Calculated properties

Crystal, System, Functional, Remark, Mass-weighted displacement ΔQ between the charge states (0/-1) [amu^½ Å], Largest displacement of an atom between the charge states (0/-1) [Å]
monoclinic hafnium(IV) oxide, "iridium on the hafnium site, total magnetic moment 1 μB for q = 0 and 0 μB for q = -1", DD-r2SCAN, -, 1.75, 0.12
gallium mononitride (GaN), "ruthenium on the gallium site, spin state with total moment 3 μB for defect charge 0 and 4 μB for defect charge -1, metastable form of the defect at charge 0", DD-r2SCAN, a lower electronic state was found; the spin is unsure, 3.24, 0.24